Computed values

r2SCAN meta-GGA predicts that Ir3Ga2B (Pmm2) has a DOS at the Fermi level (SOC included) of 0.26 per eV per atom.
r2SCAN meta-GGA predicts that tetragonal SrPd₄Au₂ (I4/mmm) has a DOS at the Fermi level (SOC included) of 0.32 per eV per atom.
r2SCAN meta-GGA gives cubic PtAlSn (F-43m) a DOS at the Fermi level (SOC included) of 0.29 per eV per atom.
r2SCAN meta-GGA gives SrMg2InSn (I4mm) a DOS at the Fermi level (SOC included) of 0.23 per eV per atom.
r2SCAN meta-GGA gives Hf2Zr2Pd (C2/m) a DOS at the Fermi level (SOC included) of 0.90 per eV per atom.
r2SCAN meta-GGA predicts that Ta4Rh3 (P6/mmm) has a DOS at the Fermi level (SOC included) of 0.64 per eV per atom and a cohesive energy with SOC of 6.96 eV atom⁻¹.
r2SCAN meta-GGA predicts that CrPt2Sn4 (R-3m) has a DOS at the Fermi level (SOC included) of 0.34 per eV per atom.
r2SCAN meta-GGA gives Ba2AgAu (Amm2) a DOS at the Fermi level (SOC included) of 0.74 per eV per atom.
r2SCAN meta-GGA gives orthorhombic CrTh₂N₃ (Immm) a DOS at the Fermi level (SOC included) of 0.12 per eV per atom.
r2SCAN meta-GGA gives orthorhombic Ca₃AgAu₃ (Imm2) a DOS at the Fermi level (SOC included) of 0.44 per eV per atom.
r2SCAN meta-GGA predicts that Ca4Au3Ge (I4/mmm) has a DOS at the Fermi level (SOC included) of 0.44 per eV per atom.
r2SCAN meta-GGA predicts that cubic SrPtAl (P2₁3) has a DOS at the Fermi level (SOC included) of 0.42 per eV per atom.
r2SCAN meta-GGA predicts that Zr3Ir2Sn3 (P-62m) has a DOS at the Fermi level (SOC included) of 0.58 per eV per atom.
r²SCAN+rVV10 gives tetragonal IrOCl₃ (P4₂/mnm) a DOS at the Fermi level (SOC included) of 0.80 per eV per atom and a cohesive energy with SOC of 3.37 eV atom⁻¹.
r2SCAN meta-GGA gives hexagonal La₃Ni₂Pt₁₃ (P6/mmm) a DOS at the Fermi level (SOC included) of 0.69 per eV per atom and a cohesive energy with SOC of 5.64 eV atom⁻¹.
r2SCAN meta-GGA predicts that tetragonal La₂RuIr₃Si₄ (P-4m2) has a DOS at the Fermi level (SOC included) of 0.48 per eV per atom and a cohesive energy with SOC of 6.21 eV atom⁻¹.